Simulation summary

| Formula | Symmetry | Case | Functional | Remark | Result |
|---|---|---|---|---|---|
| cobalt disilicide | Fm-3m | vacancy-mediated copper diffusion, occupying the Si lattice site, associated with a missing Si atom | r²SCAN | a structure wasn't relaxed in its final electronic state | Q_B(Cu, TS) from Bader charge analysis -0.04 e; μ(Cu) at the transition state 0.0 μB; relaxation volume at the saddle point -2.5 Å3; d_min(Cu-Si) at the TS 2.40 Å; d_min(Cu-Co) at the TS 2.44 Å |
| hydroxylated α-quartz SiO2(0001) (9.7 geminal silanols/nm²) | - | ordered monolayer of the silanetriol C11H24O3Si (O-H* + R-Si(OH)3 → O-Si(OH)2R* + H2O, R = undec-10-enyl), 2-molecule cell, 3.25 molecules/nm² | rev-vdW-DF2 | this kind of calculation missed its lab check; the silanes aren't cross-linked; includes a rearrangement of the surface | monolayer thickness (top atom of the uncoated surface to top atom of the molecules, excluding H) 10.3 Å |
| gaseous Zn(dmae) | - | name: (2-dimethylaminoethoxo)zinc | ωB97M-V//ωB97X-D3(BJ) | not checked against measurements; the ion is at best metastable | adiabatic IE 6.55 eV |
| tetragonal barium titanate | - | nickel substituting for titanium, atoms exchanged with reservoirs of the pure elements | r2SCAN with HSE06 band edges | the perfect host is probably unstable at 0 K; not checked against measurements | formation energy (E_F = E_g/2) 7.42 eV; lowest-formation-energy charge state at midgap -2 e |
| amorphous HfO2 with 6.7 OH/nm² | - | reaction [C2H5O]* + HfI4 → I* + [C2H5O]HfI3 at a full inhibitor layer of ethanol (bound by EtOH + OH* → C2H5O* + H2O; 5.9 per nm²), less one molecule per cell,, 1.19 nm² supercell, gas pressure 10 Pa | transition-state theory on ωB97M-V//r2SCAN+rVV10 | not checked against measurements; a lower path may exist; from a constrained structure, not a true saddle; in the adsorbed product the ligand only bridges to the surface; one patch of a glass that a learned potential made; the top may be a constrained point on the way into the layer; with estimated vibrations | log10 of the rate constant of the reverse reaction in s⁻¹ at 250 °C -1.4 |
| the reaction CH2C(C)CCH* → CH2CC* + CHC* on Ru/Si-terminated CsCl-type RuSi(110) | - | - | rev-vdW-DF2 | - | C···C distance in the TS, breaking bond 2.31 Å; rigid-slab imaginary frequency at the first-order saddle point, given as a positive number 319 cm⁻¹; total net Bader charge of the adsorbed species in the TS geometry -2.04 e; zero-point energy contribution to the forward activation barrier -0.13 eV |
| vacant O site near the boundary between non-crystalline Al2O3 and non-crystalline SiO2 | - | a-Al2O3 side, 0.6 Å from interface 1, local coordination 1 Al + 1 Si, Fermi level at the valence band maximum of a-Al2O3, O2 molecule reference | r²SCAN | one site in one model; a lower structure may be missing; not checked against measurements | formation energy of the defect with charge q = +2 1.98 eV |
| aluminum | Fm-3m | decohesion at a (111) layer of osmium atoms substituting for aluminum, 1 Os per 4 primitive in-plane unit cells (planar density 3.63 × 10¹⁴ cm⁻²), electrically neutral cell, fracture plane between layers initially 2.30 Å apart | r²SCAN | - | rigid-body separation energy E_sep at a crack opening of 2.2 Å 2.126 J/m^2; unrelaxed cleavage energy at full separation 2.369 J/m^2 |
| bare Co(0001) | - | B atom (in BCl; bonded to Cl, and to 3 Co of the surface) of reacted BCl3 (split into BCl (on Co) and 2 × Cl (on Co)), coverage 1.19 per nm² | RPBE ΔSCF on r2SCAN+rVV10 geometries | not checked against measurements; other products may be lower | boron 1s core-electron binding energy shift (ΔCEBE) from B bonded to 3 Cl in gaseous BCl3, after addition of the work function of the surface without adsorbate -5.84 eV |
| cleavage of the Al–O bond by H3PO4 in water for the AlF2(H2O)-OAl(OH)2(H2O) cluster model of Al2O3 | - | 3 additional explicit H₂O, etchant at 1 mol L⁻¹, path starting with binding of the new group at the metal center | r2SCAN-D4/SMD//B3LYP-D4 | this method missed its lab check; the metal has fewer neighbors than in many solids, so may react far more easily than its film; the metal may hold too few waters; ωB97M-V's barriers on metals are below measured ones; forms with a further bridge, which can be much lower, were left out | Δ‡G at 25 °C (greatest increase from the reactants or any preceding local minimum) 33.2 kJ mol⁻¹; log10 of the Eyring rate constant per bond (s⁻¹) at 25 °C and 1 M etchant 7.0 |
| antipolar Pbca-ZrO2 with 6.25% of the host cations replaced by scandium and 1.56% of the oxygen sites left vacant to compensate | - | in-plane cell vectors of the polar phase's (001) plane scaled by -2% biaxial strain, own orientation of lowest energy, one special quasi-random Zr30Sc2O63 cell | HSE06 on r2SCAN+rVV10 geometries | not checked against measurements | energy above the polar Pca2_1 film -32.0 meV per formula unit |
| a 5-layer stack of WS2 in AbA BcB AbA CaC AbA stacking | - | sites lettered from the bottom, anions in capitals | r2SCAN+rVV10 | not checked against measurements | change in average atomic-site electrostatic potential from layer 4 to layer 5 (numbered from the bottom up) -60.5 mV; number of electrons transferred per unit area from layer 4 to layer 5 above it 1.73 ×10¹² cm⁻² |
| InGaZnO4 in the amorphous phase | - | O atom (neighbours Ga at 1.83 Å (which has 4 O), In at 2.11 Å (6 O), In at 2.18 Å (5 O)), quenched, defect-free, sample ID 8, 1 eV broadening applied, energy calibrant: measured ZnO peak | r2SCAN with a full core hole | such values missed their lab check; a learned potential made the glass | O K-edge XANES onset energy at σ = 0.25 Mb 531.59 eV; spectral centroid E_c of the oxygen K-edge absorption in the range 528 to 548 eV 538.55 eV; O K-edge XANES peak energy (peak 1 of 2) 533.1 eV; O K-edge XAS peak position (peak 2 of 2) 537.4 eV |
| Pd2Si | P-62m | (10-10) surface, outer planes as cut: Pd/Si/Pd/Pd2Si at depths of 0.0/0.3/0.7/2.2 Å | optB88-vdW//rev-vdW-DF2 | not checked against measurements | E_surf 1.55 J/m^2 |
| HCN adsorbed on N-terminated ε-TaN(10-11) | - | - | detailed balance with unit sticking on rev-vdW-DF2 | this method missed its lab check on binding energies | log10(k_des/s⁻¹) at 200 °C -17.4; log10(k_des/s⁻¹) at 300 °C -11.3; log10(k_des/s⁻¹) at 400 °C -7.1 |
| amorphous Al2O3 with 7.2 OH per nm² | - | aniline adsorbed, 1.11 nm² cell, gas at 10 Pa | transition-state theory on HSE06-D3(BJ)//r2SCAN+rVV10 | not checked against measurements; one patch of a glass that a learned potential made; the slab has a lower form | log10(equilibrium coverage) of the molecularly adsorbed species at 250 °C, as a fraction of sites and with reactions neglected -0.6 |
| ZrO2 | Pca21 | Sb on Zr's site, with the pure elements as reservoirs | r2SCAN with HSE06 band edges | not checked against measurements | formation energy (E_F = E_g/2) 7.30 eV; lowest-formation-energy charge state at midgap 1 e |
| S-decorated O vacancy near the interface of amorphous HfO2 on amorphous In3GaZn2O8 | - | 0.5 Å into the a-In3GaZn2O8 from interface 1 | HSE06 | one site in one model; not checked against measurements | energy released on binding a free S atom, with the defect in charge state +1 both before and after 2.71 eV; energy released on binding a free S atom, with the defect in charge state 0 both before and after 3.42 eV; energy released on binding a free S atom, with the Fermi level at the conduction-band minimum of amorphous In3GaZn2O8 3.42 eV |
| gas-phase ion-pair formation e⁻ + MoCp2(OMe)2 → MoCp2(OMe)⁺ + OCH3⁻ + e⁻ | - | - | PBE0-D3(BJ)//ωB97X-D3(BJ) | not checked against measurements | thermochemical onset at 0 K 6.32 eV |
| gas-phase reaction CH3CH(CH3)CHC(CH3)CH3 → CH3C(CH3)CC(CH3)CH3 + H2 | - | - | optB88-vdW//PBE0-D3(BJ) | not checked against measurements | Δ_rH(298 K) 134.1 kJ mol⁻¹ |
| RuTi | Pm-3m | H trapped at a vacancy of Ti | r2SCAN+rVV10 on rescaled r2SCAN geometries | not checked against measurements; it has a very soft mode at the vacancy, so its vibrations are rough | log10 of the vacancy-to-host-atom ratio at which half of the hydrogen is trapped at 100 °C -14.5; log10 of the vacancy-to-host-atom ratio at which half of the hydrogen is trapped at 400 °C -8.3; log10 of the vacancy-to-host-atom ratio at which half of the hydrogen is trapped at 800 °C -5.5 |
| bare GaN(11-20) surface | - | reaction In(CH3)3(g) → In(CH3)2* + CH3* (dissociative adsorption; In(CH3)2 goes to the N atom and CH3 to the Ga atom) at two bonded surface atoms (bare Ga and bare N), 1.14 nm² simulation cell | ωB97M-V//r2SCAN+rVV10 | r2SCAN+rVV10 missed its lab check on barriers; a lower path may exist | energy barrier measured from the adsorbed state 0.37 eV; relative energy of the transition state (zero = separated reactants) -1.60 eV; reverse activation barrier E_a(rev) 0.60 eV |
| otherwise H-terminated Si0.5Ge0.5(001)-(2×1), coherently strained to Si (−2.0% strain) | - | reaction Si2H6(g) → SiH3* + SiH3* (dissociative adsorption; SiH3 goes to the Si atom and SiH3 to the Ge atom) at the two atoms of one dimer (bare Si and bare Ge), 2.36 nm² simulation cell | transition-state theory on r2SCAN+rVV10 | this method missed its lab check on barriers; one random arrangement of the alloy | log10(k/s⁻¹) from the adsorbed state at 800 °C 9.3; log10(k/s⁻¹) from the adsorbed state at 1000 °C 9.8 |
| Rh(111) (clean surface) | - | adsorbed product of the step ZnEt2 → ZnEt* + Et*, θ = 1.01 nm⁻² | r2SCAN on r2SCAN+rVV10 geometries | the product may have lower forms | adsorbate-modified work function 4.71 eV |
| lithium niobate | R3c | cleavage along the (11-20) plane, LiNbO3-type structure, a corrugated cut whose sides interlock by 0.73 Å, with O outermost on both sides | PBEsol on rescaled r2SCAN geometries | not checked against measurements; this cut was chosen for its relaxed work, and a flat one may break fewer bonds | rigid decohesion energy (sum over both surfaces, no relaxation) 3.80 J/m^2; peak cohesive stress in unrelaxed cleavage, approximated by the stress at r2SCAN's peak-stress opening 25.6 GPa |
| CH3C(CH)CH3 on Al-terminated γ-TiAl(110) | - | - | rev-vdW-DF2 | - | net QTAIM charge on the adsorbate -1.78 e; adsorption-induced work function change at a coverage of one adsorbate per 1.37 nm² -0.20 eV; highest harmonic vibrational frequency of the adsorbate 2992 cm⁻¹ |
| gaseous GaH3(thf) | - | name: trihydrido(tetrahydrofuran)gallium | CCSD(T)//ωB97X-D3(BJ) | not checked against measurements; the ion is at best metastable | VDE (anion optimizes to a loose complex of fragments) 1.18 eV |
| monoclinic gallium oxide | - | complex formed by chlorine substituting for oxygen and nitrogen substituting for oxygen, charge-state-specific ground-state geometry | HSE06 | its two charges lie on unlike sites or axes; not checked against measurements | (1+/0) thermodynamic transition level above the valence band edge 1.85 eV; rate of change with pressure of E_T − E_V for the (+1/0) level 3 meV/GPa; ∂(E_CBM − ε(+1/0))/∂P 43 meV/GPa |
| magnesium aluminate spinel | Fd-3m | molybdenum interstitial | DD-RSH-CAM | this charge state isn't settled | r_min(Mo–O), charge state q = -1 1.97 Å; r_min(Mo–O), charge state q = -2 2.04 Å; r_min(Mo–O), charge state q = -3 2.14 Å |
| gallium interstitial in hydrogenated silicon nitride glass (SiN:H), 20 at.% hydrogen | - | charge state +1, averaged over the lowest-energy site in each cell | r²SCAN | the glass is a bond-switching model; the guest binds to a flaw of the glass in some cells | net atomic charge of Ga from Bader analysis 1.01 e; total spin moment M_tot 0 μB |
| S-decorated O vacancy near the interface of amorphous Al2O3 on amorphous InGaZnO4 | - | 6.4 Å into the a-InGaZnO4 from interface 1 | r²SCAN | one site in one model; the defect moves or rebonds away from this site; a lower structure may be missing; its depth differs with its charge; not checked against measurements | passivation reaction energy (negative if exothermic) exchanging atoms with orthorhombic S8 (Fermi level at mid-gap of amorphous InGaZnO4) 1.30 eV; passivation reaction energy (negative if exothermic) from H2S, releasing H2, Fermi level at mid-gap of amorphous InGaZnO4 1.58 eV |
| gaseous Mo(O)Me⁺ | - | triplet, cation of: methyloxomolybdenum | PBE0-D3(BJ)//ωB97X-D3(BJ) | the singlet is spin-contaminated, so the true gap is probably about twice this | electronic energy of the singlet state with respect to the triplet state 0.31 eV |